DFT results

With RPA+ on HSE06's orbitals, we obtain for diffusion of interstitial Au in polar orthorhombic HfO$_{2}$ (3+ charge state) (remark: In earlier runs, with structures that HSE06 relaxed itself, its barrier was 2.27 eV, so r2SCAN's may not suit this or the later methods; this method missed its lab check) a diffusion barrier along [0 0 1] of 1.97 eV. With RPA+ on r2SCAN's orbitals, we obtain for diffusion of interstitial Na in diamond-cubic C (1+ charge state) a migration energy barrier for 3D percolation of 2.11 eV. Calculations on diffusion of interstitial K in wurtzite AlN (1+ charge state) with RPA+ on HSE06's orbitals (remark: r2SCAN's barrier changed by +0.34 eV from the smaller supercell to the larger, so it may not be converged in the cell's size; r2SCAN's value in the smaller cell, where this and the later corrections are taken, differs from the larger cell's by 0.35 eV; this method missed its lab check) yield an E$_{m}$ in the (0 0 1) plane of 1.03 eV. With RPA+ on r2SCAN's orbitals, we obtain for diffusion of interstitial Al in zinc blende InP (1+ charge state) a migration energy barrier for 3D percolation of 0.69 eV.